Simulation summary

Zn/Si co-substituted wurtzite AlN with cation-site fractions of 8.33% Zn and 8.33% Si, (0001) thin film, in-plane biaxial strain +3%, one Al₄₀Zn₄Si₄N₄₈ quasirandom supercell, homogeneous ferroelectric switching along the path through the planar h-BN-like configuration by r²SCAN+rVV10 (remark: this method missed its lab check; real films switch at far lower fields) -> intrinsic E_c from the steepest slope of the path (forward) 26.5 MV/cm, backward intrinsic coercive field (maximum-slope estimate from the switching path) 27.0 MV/cm
initially bare TiN(111), ending in Ti, after replacing 3.2 N per nm² by 3 Cl each, reaction N(surface) + 3 HCl(g) → 3 Cl(surface) + NH3(g), 0.93 nm² supercell by rev-vdW-DF2//r²SCAN+rVV10 (remark: not checked against measurements; its electronic state is in doubt; r2SCAN+rVV10's magnetism here may be an artefact) -> average reaction energy from zero to this coverage -5.64 eV, incremental reaction energy, averaged from 1.1 per nm² up to this coverage -5.38 eV
Ru(0001), with a quarter layer of O in hcp hollows (2×2), surface Ru atom (bonded to H and 9 Ru; 1.2 Å below the adsorbate-free surface's top heavy atom) beside reacted HBr (split into Br (on Ru) and H (on Ru)), coverage 0.99 per nm² by r²SCAN on r²SCAN+rVV10 geometries (remark: other products may be lower) -> net Bader charge of the ruthenium atom in the ground state 0.06 e, QTAIM charge of Ru in the presence of the core hole, including the hole's charge -0.24 e
a-Ga-Zn-O (cation ratio Ga:Zn = 1:2), O atom (bonded to 1 Ga and 2 Zn at 1.82 to 1.92 Å), quenched structure 1, no defects by HSE06 on r²SCAN geometries (remark: such values missed their lab check; a learned potential made the glass) -> ¹⁷O quadrupole coupling constant (C_Q) 5.14 MHz
gas-phase dissociative electron attachment e⁻ + InCl(OEt) → InCl + OEt⁻ by ωB97M-V//ωB97X-D3(BJ) (remark: not checked against measurements) -> E_th (thermochemical, 0 K) -0.56 eV
GaN(0001), with three Cl for every four top Ga atoms, etch step *GaCl2 + HF(g) → *GaCl2-F + H (on 1 N) (HF splitting its H-F bond), 1.05 nm² cell by r²SCAN+rVV10 (remark: the polar slab has an unscreened field; the saddle covers only a later part of the step) -> r(Ga-F) at the TS, bond formed 1.87 angstrom, interatomic F-H distance in the activated complex (bond cleaved by the reaction) 1.18 angstrom, lower bound for the TS imaginary mode (magnitude) 808 1/cm
OH-terminated amorphous SiO₂ (4.1 OH nm⁻²), band of the O-H stretch of hydrogen-bonded OH bonded to Si (the higher in wavenumber of 2 such; one mode per cell) at the reacting site after the step O-H* + SiH3(NiPr2) → O-SiH3* + HNiPr2, 1.5 nm² surface cell by r²SCAN+rVV10 (remark: such values missed their lab check in r2SCAN+rVV10; one small patch, and a learned potential made the glass; the product may have lower forms; rough for a hydrogen-bonded group) -> band position with Morse anharmonic correction 3383 1/cm
aqueous reaction H3PO4 + H8O12Si4 (SMILES O[Si]1(O)O[Si](O)(O)O[Si](O)(O)O[Si](O)(O)O1) → Si(OH)2(OP(O)(OH)2)(OSi(OH)2(OSi(OH)2(OSi(OH)3))), 1 M undissociated species in pure water, implicit solvent only by PBE0-D3(BJ)/SMD//B3LYP-D4 (remark: checked against only a few measurements) -> reaction free energy at 25 °C -8.1 kJ mol⁻¹
SiO2 on Si(001) (model 2), O atom (bonded to 2 Si at 1.62 to 1.64 Å with an angle of 138°; 2.7 Å from the defect's centre; 0.5 Å into the Si from the interface) at interstitial H (charge +1; 2.5 Å into the Si from the interface) in a stack by HSE06 ΔSCF (remark: atoms' shifts narrowly missed their lab check; one small model of the interface) -> change in the same atom's O 1s binding energy on introducing the defect 0.69 eV
cubic AsB, point defect W_B, -1 charge state, W relaxes to an interstitial-like position next to the vacated site, phonon scattering by free carriers not included by r²SCAN + T-matrix and Boltzmann transport (remark: this method missed its lab check on dopants that give free carriers; rough, as it's largely extrapolated to long waves; rough, as its electronic state depends on the k-points) -> κ_lat(300 K) at a defect concentration of 1×10²¹ cm⁻³ 21.2 W/m-K
amorphous HfO2 with 6.7 OH per nm², then modified (OH replaced by F: 0.8 per nm²), recoil ejection of F from the surface, single recoil event of 8.367 eV, outermost F knocked outward at 0° to the surface normal, 1 F-Hf bond to the substrate, 1.19 nm² supercell at 0 K by r²SCAN molecular dynamics (remark: the fragment may still share charge with the slab where its flight was stopped; a learned potential made the glass) -> rise in potential energy 5.97 fs into the simulation 1.05 eV, rise in potential energy 12.51 fs into the simulation 2.41 eV, rise in potential energy 18.52 fs into the simulation 3.30 eV, rise in potential energy 26.44 fs into the simulation 4.13 eV, rise in potential energy 35.11 fs into the simulation 4.81 eV, rise in potential energy 42.61 fs into the simulation 5.22 eV
gas-phase ion-pair formation e⁻ + CoCl2(NCMe) → CoCl(NCMe)⁺ + Cl⁻ + e⁻, NCMe: acetonitrile by PBE0-D3(BJ)//ωB97X-D3(BJ) (remark: not checked against measurements) -> E_th (thermochemical, 0 K) 7.02 eV
reaction RhO(hfac)* → Rh(hfac)* + O* on Rh(211), hfac: hexafluoroacetylacetonate by rev-vdW-DF2 (remark: this method missed its lab check; the barrier may be far too high, as the path may not begin at the reactant's lowest pose; no saddle was found on the path) -> barrier along the proposed path, relative to the adsorbed reactant 0.66 eV
CoSi₂ (Fm3̄m, #225), vacancy-mediated migration of Ag, occupying the Co lattice site, associated with a missing Co atom by DFT (r2SCAN) -> Q_Bader(Ag), lowest-energy state -0.82 e, m_Ag, lowest-energy state 0.0 μB, ΔV_rel (ground state) 7.2 Å^3, d_min(Ag-Si) in the lowest-energy configuration 2.51 angstrom
gaseous HfF2, name: hafnium difluoride by binary-encounter-Bethe (BEB) theory on Hartree-Fock orbitals with an ωB97M-V threshold (remark: not checked against measurements; Hartree-Fock's electronic state may differ from DFT's; the spin-orbit correction may lower a closed shell slightly too much) -> σ_max (total electron-impact ionization) 6.18 Å², position of the maximum in the electron ionisation cross-section 82 eV
4H-CSi, (F_C + Si_C) complex, 4H polytype, charge +3, C1 symmetry, atom: the defect's F, with 2 Si as neighbours by PBEsol at r²SCAN's lattice (remark: the structure may be metastable in r2SCAN) -> largest wavenumber from the one-atom partial Hessian (rest of the lattice frozen) 336 1/cm
ZnInGaO4 (R3m), interstitial Mn by DD-RSH-CAM (remark: a lower state may be missing; less sure for a partly filled d or f shell; a charge may not be stable; the host's gap may be too wide; the guest may have taken a host atom's site; this method missed its lab check) -> charge-state transition level (4+/3+) referenced to the VBM 0.19 eV, charge-state transition level (4+/3+) under the CBM 4.28 eV
hydrogenated amorphous silicon carbonitride (a-SiCN:H, 21 at.% H, Si₄₆N₃₂C₂₆H₂₈ cell), reaction Si-N + NH3 → Si-NH2 + H-N of one molecule with one Si-N bond, at one 1.81 Å bond picked as typical, with the attacked Si bonded to 3 N and 1 C, and the leaving N to 3 Si at angles of 113° and 121° to the bond, in the product by r²SCAN+rVV10 (remark: the glass is a bond-switching model; other bonds change too) -> r(Si_attacked–N_leaving) 2.54 angstrom, r(Si_attacked–N_molecule) 1.86 angstrom, distance between the N of the molecule and the transferred H 3.09 angstrom, distance between the leaving N and the transferred H 1.02 angstrom
Pd(111) with one Pd atom 2.3 Å below the surface replaced by Ni by r²SCAN+rVV10 on rescaled rev-vdW-DF2 geometries (remark: the same calculation in rev-vdW-DF2 missed its lab check on pure metals; magnetic, but relaxed without spin) -> ΔE_subst with ferromagnetic Ni(s) as source and Pd(s) as sink 0.23 eV
the reaction RhH(PF3)4(g) + 1/2 Si2H6(g) → RhSi(s) + 4 PF3(g) + 2 H2(g) by ωB97M(2) with measured sublimation enthalpies and rev-vdW-DF2's formation energy of the solid (remark: the same calculation in ωB97M-V missed its lab check) -> reaction enthalpy at 298 K 0.23 eV
vacant O site in amorphous In–Ga–Zn oxide (In:Ga:Zn = 3:2:1), S7 (174-atom structural model) by DD-PBE0 + transition-state theory with r²SCAN prefactors (remark: a learned potential made the glass; not checked against measurements) -> activation energy for defect diffusion (charge +2, 100–400 °C) 1.10 eV, log10 of the Arrhenius prefactor of the diffusivity in cm²/s for charge +2 between 100 and 400 °C -1.9
w-GaN:Gd with Gd at 8.33% of cation sites, (0001) thin film under 0% biaxial strain, one quasirandom Ga₄₄Gd₄N₄₈ supercell by r²SCAN+rVV10 -> theoretical density 6.390 g cm⁻³, effective frequency of polar phonons polarized perpendicular to c 532 1/cm, effective polar phonon frequency for E ∥ c 495 1/cm
monoclinic O₂Zr, point defect Ruᵢ by DFT (r2SCAN) (remark: this charge state isn't settled) -> net atomic charge of Ru from Bader analysis, defect charge state +5 1.99 e
Ga₂O₃ with an amorphous structure, O atom (of a hydroxyl; neighbours Ga at 1.96 Å (which has 4 O), Ga at 2.15 Å (6 O), Ga at 2.25 Å (5 O); H at 0.979 Å; 0.98 Å from the defect) at interstitial H (charge +1; as a hydroxyl; nearest metals Ga at 2.5 Å, Ga at 2.7 Å, Ga at 2.8 Å, Ga at 2.8 Å and Ga at 2.8 Å) by DFT (r2SCAN) (remark: such values missed their lab check; a learned potential made the glass) -> ¹⁷O quadrupole coupling constant (C_Q) -5.29 MHz, η (EFG) 0.47